Computed values

Q: What does r²SCAN give for a Zn atom (bonded to 4 O at 1.91 to 2.06 Å) in low-density non-crystalline InGaZnO<sub>4</sub> (mass density 4.75 g/cm³) (no defects, quench #5) (remark: such values missed their lab check; a learned potential made the glass)?
A: The C_Q(⁶⁷Zn) is -18.9 MHz and the asymmetry parameter of the nuclear quadrupole interaction is 0.63.

Q: What does HSE06 on r2SCAN geometries give for a Zn atom (bonded to 3 O and 1 H; to 4 O without the defect; 1.72 Å from the defect) at an O vacancy holding one H (charge +1; as H on metal; the missing O was bonded to 4 Zn; nearest metals Zn at 1.9 Å, Zn at 2.0 Å, Zn at 2.0 Å, Zn at 2.8 Å and Zn at 3.1 Å) in amorphous In-Zn oxide (In:Zn = 1:5) (remark: such values missed their lab check; a learned potential made the glass)?
A: The C_Q(⁶⁷Zn) is 14.4 MHz.